[optB88-vdW//rev-vdW-DF2] MoCl5 adsorbed on the Mo(110) surface precovered with 14.3 × 10^14 Zn atoms/cm², cell cross-section 1.12 nm^2 (remark: the same calculation in rev-vdW-DF2 missed its lab check on clean surfaces; an adsorbed state may be short-lived; it may split as it lands): ΔΔE_ads vs. clean surface (positive = weaker binding) = 3.30 eV
[rev-vdW-DF2] H2 adsorbed on Ru(0001) precovered with 1.3 chd per nm², 1.59 nm² cell, chd: 1,3-cyclohexadiene (remark: this method missed its lab check on clean surfaces; it may split as it lands; the search may have missed a lower arrangement of the layer; the clean surface's cell may differ in width): ΔΔE_ads vs. clean surface (positive = weaker binding) = 0.06 eV
[optB88-vdW//rev-vdW-DF2] HF adsorbed on the Ir(211) surface precovered with 12.8 × 10^14 F atoms/cm², cell cross-section 1.09 nm^2 (remark: the same calculation in rev-vdW-DF2 missed its lab check on clean surfaces; the layer rearranges into a higher form than its reference, and a lower one may exist; an adsorbed state may be short-lived; it binds differently on the clean surface): ΔΔE_ads vs. clean surface (positive = weaker binding) = -0.04 eV